{"formula": "permingeatite (Cu3SbSe4)", "experiment": "formation enthalpy = -178.6 kJ/mol (298 K, EMF)", "xc": "DFT (LDA)", "remark": "doubtful: it includes the strain energy of another functional's geometry", "formation energy from the elements [eV per atom]": 0.0}
{"formula": "CsSbH", "sg": "No. 12", "xc": "DFT-PBEsol", "formation energy from the elements [eV per atom]": -0.2}
{"formula": "WPt2Se4STe", "sg": "Cm", "xc": "DFT-PBEsol", "formation energy from the elements [eV per atom]": -0.3}
{"formula": "MgPb3S2SeTe", "sg": "No. 107", "xc": "DFT (r2SCAN)", "formation energy from the elements [eV per atom]": -0.7}
{"formula": "SnZrSe3Te", "sg": "No. 6", "xc": "MS-B86bl", "remark": "doubtful: it includes the strain energy of another functional's geometry", "formation energy from the elements [eV per atom]": -0.7}
{"formula": "LiGaSnSe4", "sg": "No. 39", "xc": "DFT (r2SCAN)", "formation energy from the elements [eV per atom]": -0.7}
{"formula": "Mn5C3", "sg": "No. 140", "xc": "MACE-MPA-0 (machine-learned potential)", "remark": "doubtful: it relaxed to a cell whose proportions differ from the given one's by over 8%", "formation energy from the elements [eV per atom]": 0.1}
{"formula": "SrGa2As2", "sg": "R-3m", "xc": "DFT-PBEsol", "formation energy from the elements [eV per atom]": -0.6}
{"formula": "Fe6CoRh", "sg": "No. 115", "xc": "DFT (r2SCAN)", "remark": "doubtful: it includes the strain energy of another functional's geometry", "formation energy from the elements [eV per atom]": 0.0}
{"formula": "Pb4MgSe2Te3", "sg": "I4mm", "xc": "DFT (r2SCAN)", "formation energy from the elements [eV per atom]": -0.6}
{"formula": "BaSrPt2Al3", "sg": "No. 8", "xc": "DFT-PBEsol", "formation energy from the elements [eV per atom]": -0.8}
{"formula": "Ca3Au2Hg2Sb4", "sg": "No. 164", "xc": "DFT-PBEsol", "formation energy from the elements [eV per atom]": -0.6}
{"formula": "AgAlSe2", "sg": "P3m1", "xc": "SCAN", "remark": "doubtful: it includes the strain energy of another functional's geometry", "formation energy from the elements [eV per atom]": -0.6}
{"formula": "KLiNb2O6", "sg": "Amm2", "xc": "DFT (r2SCAN)", "formation energy from the elements [eV per atom]": -2.8}
{"formula": "C16H48Ge4In2P2", "sg": "No. 2", "xc": "BLYP+D3(BJ)", "remark": "doubtful: it includes the strain energy of another functional's geometry", "formation energy from the elements [eV per atom]": -0.1}
{"formula": "MgPb2Sn2S5", "sg": "No. 160", "xc": "DFT (r2SCAN)", "formation energy from the elements [eV per atom]": -0.7}
{"formula": "YAu4Hg2", "sg": "No. 139", "xc": "MS2", "formation energy from the elements [eV per atom]": -0.4}
{"formula": "Hf3MoC2N2", "sg": "No. 166", "xc": "PET-OMat-S (machine-learned potential)", "formation energy from the elements [eV per atom]": -1.2}
{"formula": "ordered Mg0.75Zn0.25O", "sg": "No. 166", "xc": "hybrid DFT (HSE06)", "remark": "doubtful: it includes the strain energy of another functional's geometry", "formation energy from the elements [eV per atom]": -2.5}
{"formula": "Ge2S5", "sg": "No. 12", "xc": "DFT (r2SCAN)", "formation energy from the elements [eV per atom]": 0.0}
{"formula": "NiZnCl6", "sg": "R-3", "xc": "hybrid DFT (HSE06)", "remark": "doubtful: it includes the strain energy of another functional's geometry", "formation energy from the elements [eV per atom]": -0.6}
{"formula": "BaPbRuGe2", "sg": "I4mm", "xc": "DFT (LDA)", "formation energy from the elements [eV per atom]": -0.3}
{"formula": "FeCo4Ni4", "sg": "No. 139", "xc": "PET-OMat-S (machine-learned potential)", "formation energy from the elements [eV per atom]": 0.0}
{"formula": "MgZrRhIn", "sg": "No. 216", "xc": "RPA@r2SCAN", "formation energy from the elements [eV per atom]": -0.5}
{"formula": "SnGe4Se4Te", "sg": "R3m", "xc": "rev-vdW-DF2", "formation energy from the elements [eV per atom]": -0.3}
{"formula": "Ca2LuAu7P3", "sg": "No. 119", "xc": "hybrid DFT (HSE06)", "formation energy from the elements [eV per atom]": -0.5}
{"formula": "AlB3N4", "sg": "No. 160", "xc": "DFT (r2SCAN)", "formation energy from the elements [eV per atom]": -1.1}
{"formula": "Ca2TlGaN2", "sg": "P4mm", "xc": "DFT (r2SCAN)", "formation energy from the elements [eV per atom]": -0.7}
{"formula": "CaSnAs2O8", "sg": "No. 12", "xc": "DFT (r2SCAN)", "formation energy from the elements [eV per atom]": -1.9}
{"formula": "Ti2Nb3Ni5", "sg": "P4/mmm", "xc": "hybrid DFT (HSE06)", "formation energy from the elements [eV per atom]": -0.2}
{"formula": "SrCuSi2", "sg": "No. 63", "xc": "r2SCAN+SOC", "remark": "doubtful: it includes the strain energy of another functional's geometry", "formation energy from the elements [eV per atom]": -0.4}
{"formula": "Sr2BiI", "sg": "R-3m", "xc": "DFT (LDA)", "formation energy from the elements [eV per atom]": -1.4}